DFT results

a-SiO$_{2}$ (4.1 OH/nm²), reaction O-[C5H13O2Si]* + HfI4 → O-HfI3* + [C5H13O2Si]I at a full inhibitor layer of trimethoxy(propyl)silane (bound by Si(nPr)(OMe)3 + H* → SiC5H13O2* + CH4O; 2.8 per nm²), A = 1.45 nm², P = 10 Pa; transition-state theory on HSE06-D3(BJ)//r²SCAN+rVV10 (remark: not checked against measurements; a higher saddle may lie on the way; an unconfirmed saddle; one patch of a glass that a learned potential made; the slab has a lower form; with estimated vibrations); log10 of the rate constant from the adsorbed state in s⁻¹ at 250 °C: -13.5